We ran HSE06 on HfPbGe₂O₈ (space group C2/m, monoclinic) (fixed HfSnGe₂O₈ cell) and found that its calculated Eg (direct) is 3.118 eV.
We ran HSE06 on Ag₂HgSnS₃Se (space group Cm, monoclinic) and found that its calculated Eg (direct) is 0.834 eV.
We ran mTASK on GeS₂ (space group I4̄2d, tetragonal) (+1.5% (001) biaxial strain) and found that its calculated Eg (direct) is 4.098 eV.
When In₃Al₂As₅ (space group R3m, rhombohedral) (at a pressure of 3 GPa) is calculated with PBEsol, the calculated Eg (direct) is 0.425 eV.
When KTlH₂F₄ (space group I422, tetragonal) is calculated with DD-r²SCANH+SOC, the calculated Eg (direct) is 8.281 eV.
When Al5AsSb4 (space group Imm2) (at 2 GPa) is calculated with HSE06, the calculated Eg (direct) is 1.516 eV.
We ran vdW-DF-cx on CdZn2S3 (space group I-4m2) (+3% biaxial strain in the (001) plane, other dimensions held) and found that its calculated Eg (direct) is 1.508 eV.
We ran HSE06 on Ga₃BN₂P₂ (space group P4̄m2, tetragonal) and found that its calculated Eg (direct) is 1.089 eV.
We ran HSE06 on InAl₃B₂P₆ (space group P3m1, trigonal) and found that its calculated Eg (direct) is 0.320 eV.
We ran ωB97X on Al4NP3 (space group P-4m2) and found that its calculated Eg (direct) is 6.513 eV.
When SrSc₂TiO₆ (space group P3̄m1, trigonal) (fixed SrSc₂HfO₆ cell) is calculated with HSE06, the calculated Eg (direct) is 3.387 eV.
When TiSiO₄ (space group Cmmm, orthorhombic) (at a pressure of 15 GPa) is calculated with vdW-DF3-opt1, the calculated Eg (direct) is 1.108 eV.